{"compound": "CoIn8", "space_group": "P-62m, #189", "method": "r2SCAN meta-GGA", "enthalpy of formation [eV/atom]": 0.0}
{"compound": "BaSnO2", "space_group": "Pmmn, #59", "method": "r²SCAN+rVV10", "magnetic moment [Bohr magnetons per atom]": 0.0}
{"compound": "FeCo3B4", "space_group": "Pm, #6", "system": "element: Fe", "method": "r2SCAN meta-GGA", "site-to-site spread in ⁵⁷Fe isomer shift (δ_max − δ_min) [mm/s]": 0.00, "ΔEQ(⁵⁷Fe) [mm/s]": 0.68}
{"compound": "Ca16Zr15TiO48", "space_group": "P-1, #2", "method": "r²SCAN0", "volume [A^3/atom]": 13}
{"compound": "NiCoCr4S8", "space_group": "F-43m, #216", "method": "HSE06 hybrid DFT", "theoretical energy gap [eV]": 1.4}
{"compound": "ZrCu8Cd3(01-12) slab", "space_group": "R3m, #160", "method": "r2SCAN meta-GGA", "specific surface energy [J/m²]": 1.5}
{"compound": "GaO", "space_group": "Imm2", "method": "r²SCAN+rVV10", "Wulff shape elongation": 1.07}
{"compound": "calcite-type InBO3", "space_group": "R-3c, #167", "method": "evGW0 from r²SCAN", "Eg^dir (evGW₀) [eV]": 6.32}